[r²SCAN] polar orthorhombic (Pca21) ZrO2 with Y on 6.25% of the cation sites and compensating vacancies on 1.56% of the O sites, (001) growth plane, -2% biaxial strain, disorder represented by a single quasi-random Zr30Y2O63 supercell (remark: not checked against measurements): mean static relative permittivity at constant strain = 24.5, static dielectric constant normal to the film at fixed strain = 28.4, direction-averaged optical permittivity = 4.96, εa at fixed strain (static, long axis) = 20.3, static relative permittivity εr along the b axis at constant strain = 24.6, κ along the polar axis c (static, fixed strain) = 28.4
[HSE] monoclinic P21/c ZrO2 with 9.38% cation-site Zn doping and 4.69% of O sites vacant for charge compensation, fully relaxed, single Zr29Zn3O61 SQS: mean static relative permittivity at constant strain = 19.2, ε_min^S (static, smallest principal value) = 16.9, intermediate principal static κ at fixed strain = 20.1, maximum principal value of the clamped static dielectric tensor (constant strain) = 20.5
[r2SCAN+rVV10] P42/nmc tetragonal modification of Hf0.5Zr0.5O2, film constrained in plane to the (101) net of the polar phase, biaxially strained by -2%, own lowest-energy orientation, alloy modeled by one Hf16Zr16O64 SQS (remark: this method missed its lab check): mean static relative permittivity at constant strain = 42.5, static relative permittivity perpendicular to the film plane, strain held fixed, 4-fold axis inclined about 45° to the normal = 43.7, ε_min^S (static, smallest principal value) = 17.2, intermediate principal static κ at fixed strain = 47.9, maximum principal value of the clamped static dielectric tensor (constant strain) = 62.4
[r2SCAN+rVV10] tetragonal (P42/nmc) Hf0.5Zr0.5O2 with uncompensated vacancies on 6.25% of the O sites, stress-free, one quasi-random Hf16Zr16O60 cell (remark: this method missed its lab check): mean static relative permittivity at constant strain = 61.2, ε_min^S (static, smallest principal value) = 18.7, intermediate principal static κ at fixed strain = 68.7, maximum principal value of the clamped static dielectric tensor (constant strain) = 96.1
[DFT-LDA] tetragonal (P42/nmc) Hf0.5Zr0.5O2 with La on 12.5% of the cation sites and Ta on 12.5% of the cation sites, stress-free, one quasi-random Hf12Zr12La4Ta4O64 cell (remark: the same calculation in r2SCAN+rVV10 missed its lab check; the tetragonal cell is distorted, and is tetragonal only on average; the atoms moved further after the cell was relaxed, which leaves some stress): mean static relative permittivity at constant strain = 37.0, ε_min^S (static, smallest principal value) = 28.4, intermediate principal static κ at fixed strain = 35.0, maximum principal value of the clamped static dielectric tensor (constant strain) = 47.7
[r²SCAN] tetragonal Hf0.5Zr0.5O2 in P42/nmc with Si at 3.12% of the cation sites and uncompensated O vacancies at 1.56% of the O sites, fully relaxed, single Zr16Hf15SiO63 SQS (remark: the same calculation in r2SCAN+rVV10 missed its lab check; functionals disagree widely): mean static relative permittivity at constant strain = 72.9, ε_min^S (static, smallest principal value) = 20.0, intermediate principal static κ at fixed strain = 77.7, maximum principal value of the clamped static dielectric tensor (constant strain) = 121.0
[GGA-PBEsol] polar orthorhombic (Pca21) HfO2 with Cd on 3.12% of the cation sites and compensating vacancies on 1.56% of the O sites, fully relaxed, single Hf31CdO63 SQS: mean static relative permittivity at constant strain = 22.1, εa at fixed strain (static, long axis) = 19.9, static relative permittivity εr along the b axis at constant strain = 23.9, κ along the polar axis c (static, fixed strain) = 22.5
[r2SCAN+rVV10] t-phase ZrO2 (space group P42/nmc) with 6.25 cation% Si and 6.25 cation% Ce, fully relaxed, single Zr28Si2Ce2O64 SQS (remark: this method missed its lab check; the tetragonal cell is distorted, and is tetragonal only on average; the cell is held, and may deform if free): mean static relative permittivity at constant strain = 45.7, ε_min^S (static, smallest principal value) = 20.5, intermediate principal static κ at fixed strain = 43.7, maximum principal value of the clamped static dielectric tensor (constant strain) = 73.0
[r²SCAN] Sn-substituted ZrO2 with the tetragonal P42/nmc structure and an Sn cation fraction of 6.25%, fully relaxed, single Zr30Sn2O64 SQS (remark: the same calculation in r2SCAN+rVV10 missed its lab check): mean static relative permittivity at constant strain = 61.2, ε_min^S (static, smallest principal value) = 18.1, intermediate principal static κ at fixed strain = 81.3, maximum principal value of the clamped static dielectric tensor (constant strain) = 84.0
[GGA-PBEsol] polar orthorhombic (Pca21) ZrO2 with Y on 6.25% of the cation sites and Nb on 6.25% of the cation sites, (001) growth plane, 0% biaxial strain, disorder represented by a single quasi-random Zr28Y2Nb2O64 supercell (remark: not checked against measurements): mean static relative permittivity at constant strain = 27.4, static dielectric constant normal to the film at fixed strain = 28.6, direction-averaged optical permittivity = 5.56, εa at fixed strain (static, long axis) = 23.4, static relative permittivity εr along the b axis at constant strain = 30.2, κ along the polar axis c (static, fixed strain) = 28.6
[r2SCAN+rVV10] polar orthorhombic (Pca21) HfO2 with Be on 3.12% of the cation sites and compensating vacancies on 1.56% of the O sites, (111) growth plane, +2% biaxial strain, disorder represented by a single quasi-random Hf31BeO63 supercell (remark: not checked against measurements): mean static relative permittivity at constant strain = 23.1, static dielectric constant normal to the film at fixed strain = 22.9, direction-averaged optical permittivity = 4.63, εa at fixed strain (static, long axis) = 19.5, static relative permittivity εr along the b axis at constant strain = 24.8, κ along the polar axis c (static, fixed strain) = 25.0
[r2SCAN+rVV10] monoclinic (P21/c) HfO2 where La and Sc occupy 3.12% and 3.12% of the cation sites and compensating vacancies occupy 1.56% of the O sites, fully relaxed, single Hf30LaScO63 SQS: mean static relative permittivity at constant strain = 17.7, ε_min^S (static, smallest principal value) = 14.9, intermediate principal static κ at fixed strain = 18.6, maximum principal value of the clamped static dielectric tensor (constant strain) = 19.6